Ga2S3 (space group Imm2, orthorhombic), V_{S} center, Wyckoff site 2a, x = 0, y = 0, z = 0.24; HSE06 (remark: further charges may be stable); (+2/0) transition level above the valence band 0.15 eV; (+2/0) transition level below the conduction band 2.43 eV; (0/−2) transition level above the valence band 2.15 eV; (0/−2) transition level below the conduction band 0.43 eV